Calculations on In1 O8 V3 in P1, #1 with r2SCAN+U yield a bulk modulus B of 139 GPa.